Crystal; Space group; System; Functional; Remark; Result
bulk 2H-WS2; -; diffusion of interstitial hydrogen, singly positive; HSE06; this method missed its lab check; ΔEm for migration in the (0 0 1) plane 0.29 eV
In1 P1; -; diffusion of phosphorus-site arsenic via phosphorus vacancies, singly positive; HSE06; this method missed its lab check; 3D migration barrier 2.49 eV
Al2O3; R-3c; H migration by the interstitial mechanism, corundum, charge -1; HSE06; -; 3D migration barrier 1.40 eV
Cu(AsF6)F; Imma; Cu migration by the vacancy mechanism, charge: 2, path: the easiest; r²SCAN on a learned potential's paths; -; E_mig 1.41 eV
Ag1 Hg1 I1 S1; No. 51; migration of the silver vacancy, ion charge: 1, path: the easiest; r²SCAN+rVV10 on a learned potential's paths; -; E_mig 0.25 eV
N-Nb2O5; C2/m; O migration by the vacancy mechanism, charge: -2, path: the easiest; HSE06 on a learned potential's paths; -; E_mig 0.80 eV
3C-SiC; -; diffusion of interstitial gallium, triply positive; RPA+ on HSE06's orbitals; this method missed its lab check; 3D migration barrier 2.65 eV
zinc blende ZnS; -; diffusion of interstitial arsenic, singly positive; RPA+ on HSE06's orbitals; this method missed its lab check; 3D migration barrier 0.84 eV
hexagonal BN; -; diffusion of interstitial chlorine, singly negative; RPA+ on HSE06's orbitals; this method missed its lab check; ΔEm for migration in the (0 0 1) plane 0.25 eV
Te1 Zn1; -; diffusion of interstitial nickel, net charge 0; HSE06; -; 3D migration barrier 0.40 eV
β-Ga2O3; -; diffusion of interstitial fluorine, singly negative; RPA+ on r²SCAN's orbitals; this method missed its lab check; diffusion barrier along [0 1 0] 0.58 eV
LaAlO3; R-3c; Mn migration by the interstitial mechanism, rhombohedral, charge 0, unpaired electrons: 1; r2SCAN; -; "migration energy barrier along the [1 2 -1] direction 2.15 eV; upper limit of the migration energy for three-dimensional diffusion 2.26 eV"
diamond-cubic C; -; diffusion of carbon-site boron via carbon vacancies, doubly negative, unpaired electrons: 1; r2SCAN; this method missed its lab check; 3D migration barrier 3.53 eV
zircon-type HfSiO4; -; diffusion of interstitial carbon, net charge +4; r2SCAN; this method missed its lab check; diffusion barrier along [0 0 1] 2.10 eV
beta-ZrSi; No. 63; diffusion of interstitial silicon, path: the easiest; r²SCAN on a learned potential's paths; -; E_mig 1.37 eV
O8 Ta2 Zn3; No. 15; diffusion of interstitial zinc, ion charge: 2, path: the easiest; r²SCAN on a learned potential's paths; -; E_mig 0.50 eV
ordered Ge0.25Si0.75; No. 115; migration of the silicon vacancy, path: the easiest; HSE06 on a learned potential's paths; -; E_mig 0.35 eV
bulk 2H-MoS2; -; diffusion of interstitial chlorine, singly negative; r2SCAN; r2SCAN's barrier changed by -0.26 eV from the smaller supercell to the larger, so it may not be converged in the cell's size; ΔEm for migration in the (0 0 1) plane 1.15 eV
rutile GeO2; -; diffusion of interstitial tungsten, triply positive, unpaired electrons: 1; HSE06; -; migration energy barrier along the [0 0 1] direction 2.39 eV
ordered zinc blende In0.5Ga0.5As; -; diffusion of interstitial hafnium, doubly positive; RPA+ on HSE06's orbitals; The program warned of gap_may_close; ΔEm for migration in the (0 0 1) plane 1.10 eV
Ga1 P1; -; diffusion of interstitial boron, singly negative; RPA+ on HSE06's orbitals; -; 3D migration barrier 0.80 eV
ordered InAs0.875P0.125; No. 216; migration of the indium vacancy, ion charge: 3, path: the easiest; HSE06 on a learned potential's paths; -; E_mig 1.75 eV
ZrGe2; Cmcm; Ge migration by the vacancy mechanism, path: the easiest; r²SCAN on a learned potential's paths; -; E_mig 0.17 eV
Al1 N1; -; diffusion of interstitial sulfur, net charge 0; RPA+ on HSE06's orbitals; this method missed its lab check; 3D migration barrier 1.38 eV